* gaseous Al(CH3CH(CH3)O)Cl2, 10 Pa in a N2 background of 100 Pa: unimolecular rate theory on r²SCAN-D4//PBE0-D3(BJ) (remark: the same calculation in ωB97M-V missed its lab check on main-group rates) log10 k_uni (k_uni in s⁻¹, summed over all one-step decomposition channels) at 100 °C -4.1, log10 k_uni (k_uni in s⁻¹, summed over all one-step decomposition channels) at 200 °C -0.2, log10 k_uni (k_uni in s⁻¹, summed over all one-step decomposition channels) at 300 °C 2.5, log10 k_uni (k_uni in s⁻¹, summed over all one-step decomposition channels) at 400 °C 4.1, T_dec (total one-step unimolecular decomposition rate = 0.01 s⁻¹) 150 °C
* gaseous SiH3F, 10 Pa in a N2 background of 100 Pa: unimolecular rate theory on PBE0-D3(BJ) (remark: the same calculation in ωB97M-V missed its lab check on main-group rates) log10 k_uni (k_uni in s⁻¹, summed over all one-step decomposition channels) at 100 °C -24.1, log10 k_uni (k_uni in s⁻¹, summed over all one-step decomposition channels) at 200 °C -16.4, log10 k_uni (k_uni in s⁻¹, summed over all one-step decomposition channels) at 300 °C -11.4, log10 k_uni (k_uni in s⁻¹, summed over all one-step decomposition channels) at 400 °C -7.9, T_dec (total one-step unimolecular decomposition rate = 0.01 s⁻¹) 700 °C